formula, theory, remark, result
PdTe2(0001) [P-3m1]/Bi4Ge3O12(110) [I-43d], r2SCAN+rVV10 with HSE06 band edges, this method failed a lab check: a barrier's change between two metals on one substrate, electron barrier 1.53 eV
Cu(001)/AlPO4(10−12) interface, r2SCAN+rVV10 with HSE06 band edges, -, electron barrier 3.06 eV
Ti0.7Ta0.3O1.56N0.39/GaN interface, r2SCAN with hybrid band edges, a learned potential made the glass; this method failed a lab check: barrier for electrons, electron barrier 0.532 eV
Ag(111)/PbI2 monolayer junction, r2SCAN+rVV10 with HSE06 band edges, "this method failed a lab check: a barrier's change between two contacts, against spectra", electron barrier -0.366 eV
Ga2AsSb(110)–Hf5Sn3 interface, r2SCAN with HSE06 band edges, this method failed its lab check, electron barrier 0.40 eV; hole barrier 0.01 eV
ZrSiTe/Bi2Se3 monolayer junction, r2SCAN+rVV10 with HSE06 band edges, "this method failed a lab check: a barrier's change between two contacts, against spectra", electron barrier -0.488 eV
InAlAs2(110)–Yb interface, r2SCAN with HSE06 band edges, this method failed a lab check: a barrier's change between two contacts on one III–V crystal; this method failed a lab check: a barrier's change between two nitrides or other such compounds on Si or Ge, electron barrier 0.16 eV
Cmcm ZrSi2(021) on Pbca ZnSb(100), r2SCAN+rVV10 with HSE06 band edges, this method failed a lab check: a barrier's change between two metals on one substrate, electron barrier 0.54 eV; hole barrier 0.03 eV
WSi2(001) [I4/mmm]/PdSe2(001) [Pbca], r2SCAN+rVV10 with HSE06 band edges, this method failed a lab check: a barrier's change between two metals on one substrate, electron barrier 0.25 eV
Ir(110) [Fm-3m]/Bi2O3(10-1) [P2_1/c], r2SCAN+rVV10 with HSE06 band edges, this method failed a lab check: a barrier's change between two metals on one substrate, electron barrier 1.26 eV
Tl(0001)/BiOBr monolayer junction, r2SCAN+rVV10 with HSE06 band edges, "this method failed a lab check: a barrier's change between two contacts, against spectra", electron barrier -0.628 eV
Cu(111)/LaScO3(010) interface, r2SCAN+rVV10 with HSE06 band edges, -, electron barrier 2.95 eV
CdZnTe2(001)–RhSi interface, r2SCAN with HSE06 band edges, this method failed a lab check: a barrier's change between two contacts on one III–V crystal; this method failed a lab check: a barrier's change between two nitrides or other such compounds on Si or Ge, electron barrier 0.41 eV; hole barrier 1.07 eV
β-Ga2O3(-201)–Dy interface, r2SCAN with HSE06 band edges, this method failed its lab check; 4f levels left out, electron barrier -0.09 eV; hole barrier 4.28 eV
TiAl(101)/LiAlO2(100) interface, r2SCAN+rVV10 with HSE06 band edges, -, electron barrier 2.00 eV
monolayer Bi2Te3 on Ag(111), r2SCAN+rVV10 with HSE06 band edges, "this method failed a lab check: a barrier's change between two contacts, against spectra", electron barrier -0.968 eV; hole barrier 1.406 eV